{"formula": "amorphous InGaZnO4 (cooled at 3 K/ps)", "case": "Ga atom (neighbours O at 1.83, 1.86 and 1.86 Å; H at 1.61 Å; nearest metal Zn at 2.85 Å; 1.61 Å from the defect) at an O vacancy holding one H (charge -1; as H on metal; the missing O was bonded to 1 Ga and 2 Zn; nearest metals Ga at 1.8 Å, Zn at 2.0 Å, Zn at 2.7 Å, Ga at 3.0 Å and Ga at 3.3 Å)", "xc": "r2SCAN ΔSCF", "remark": "not checked against measurements; a learned potential made the glass; metals trap two of the electrons, and in HSE06 such forms are almost never as stable as charge +1; includes a lasting rearrangement of the glass; without the cell's charged background, about 0.2 eV higher per unit of positive charge", "Ga 2p core-level binding energy shift relative to the Ga average in the defect-free film [eV]": 0.16}